Calculated properties

| compound | symmetry | system | theory | remark | result |
|---|---|---|---|---|---|
| scandium palladium germanide (Sc2Pd2Ge3) | Cmcm | (110) surface, 7.8 Å film | PBEsol | - | surface energy 1.48 J/m2 |
| PtPd2Te6 | R-3 | - | LDA | - | density of states within about 0.2 eV of the Fermi level 0.488 states/eV per atom |
| Cu2NiAu3Ag3In6 | R3 | - | PBEsol | - | formation energy -0.06 eV/atom |
| zircon-type NdCrO4 | - | (110) surface, 5.1 Å film | SOGGA | - | magnetic moment 0.67 μB/atom |
| Ba2GeTe4 | P2_1/m | - | HSE06 | - | volume 38.7 Å³/atom |
| NbGa intermetallic | I4_1/amd | (001) surface, 14.8 Å film | HSE06 | - | work function 4.04 eV |
| BaCa3Sr4Cd8 | R3m | - | PBEsol | - | volume 34.5 Å³/atom |
| ordered In1.5Ga1.5N2As | P3m1 | point defect Co_Ga (site 2 of 3), 1 in 9 | r2SCAN | - | density of states within about 0.4 eV of the Fermi level 0.112 states/eV per atom; spin polarisation near the Fermi level -2.58 %; net spin moment of the cell 2.929 μB; largest spin moment on one atom 2.505 μB |
| W3Cr2 | P4/mmm | (110) surface, 6.4 Å film | PBEsol | - | density of states within about 0.2 eV of the Fermi level 0.986 states/eV per atom |
| ordered ScSbSe1.5S1.5 | Pm | - | LDA | - | electron effective mass 0.90 m_e |
| tantalum cobalt silicide (Ta2Co3Si) | P6_3/mmc | (10-10) surface, 8.3 Å film | HISS | - | theoretical band gap 0.00 eV |
| NiCu2 intermetallic | P-3m1 | (0001) surface, 6.1 Å film | PBEsol | - | density of states within about 0.2 eV of the Fermi level 0.699 states/eV per atom |
| Sc3NiAu2 intermetallic | P-3m1 | (10-10) surface, 8.0 Å film | HSEsol | - | work function 3.47 eV |
| zinc vanadium oxide (ZnVO3) | Pnma | (001) surface, 7.5 Å film | HSE06 | doubtful: it includes the strain energy of another functional's geometry | surface energy 1.07 J/m2 |
| ordered Cd0.75Hg0.25Se0.25Te0.75 | Cm | (010) surface, 6.8 Å film | HSE06 | - | electron affinity 3.80 eV |
| ZrTiPd intermetallic | P4/nmm | (001) surface, 10.5 Å film | BEEF-vdW | - | theoretical band gap 0.00 eV |
| sodium silver aluminum selenide (NaAgAl2Se4) | I-4 | - | EV93 | - | hole mass (harmonic mean over directions) 1.734 m_e |
| ordered Cd0.2Zn0.8S0.4Se0.6 | Imm2 | (100) surface, 7.9 Å film | optPBE-vdW | doubtful: it includes the strain energy of another functional's geometry | surface energy 0.46 J/m2 |
| rock-salt PbTe | - | point defect Zn_Pb, 1 in 16 | r2SCAN | - | substitution energy 0.59 eV |
| Sr2Pd | I4/mcm | (100) surface, 7.4 Å film | r2SCAN | - | surface energy 0.32 J/m2 |
| CaY2Al9 intermetallic | R-3m | point defect Hf_Ca, 1 in 4 | r2SCAN | - | density of states within about 0.4 eV of the Fermi level 0.440 states/eV per atom |
| potassium lithium arsenide (KLi2As) | R-3m | point defect Se_As, 1 in 16 | PET-OMat-S (machine-learned potential) | - | substitution energy -1.01 eV |
| Sn4Ge3Si5 | Pm | neutral point defect Si_i, 24-atom cell, from the pure elements | PET-OMAD-S (machine-learned potential) | - | formation energy 2.26 eV |
| MnPt6Zn5 intermetallic | Cmmm | (010) surface, 12.0 Å film | r2SCAN | not the ground state | surface energy 1.77 J/m2 |
| strontium zirconium oxide (Sr6ZrO8) | Fm-3m | point defect P_O (6-fold site), 12.5% P | PBEsol | - | theoretical widest gap near the Fermi level 2.534 eV; theoretical gap between filled and empty levels 0.000 eV |
| PbRuTeO6 | P312 | (11-20) surface, 5.3 Å film | HSE03 | - | magnetic moment 0.00 μB/atom |
| Al2Se2S3 | C2/m | - | rev-vdW-DF2 | - | formation energy -0.72 eV/atom |
| lanthanum yttrium gallium nitride (LaY2Ga3N6) | C2 | - | SOGGA | - | electron effective mass 0.62 m_e |
| Mo2AlC | R3m | - | OFR2 | - | density of states within about 0.4 eV of the Fermi level 0.595 states/eV per atom |
| hafnium zirconium titanium nitride (HfZrTiN2) | Cm | - | r2SCAN | doubtful: two programs disagree under PBEsol | extinction coefficient at 589 nm 2.912 |
| K6AsBi | P-6m2 | - | HISS | - | theoretical smallest direct gap 0.768 eV |
| ordered PtS0.25Se1.25Te0.5 | P3m1 | point defect I_Te (site 1 of 2), 1 in 6 | r2SCAN+D3(BJ) | - | density of states within about 0.4 eV of the Fermi level 0.302 states/eV per atom |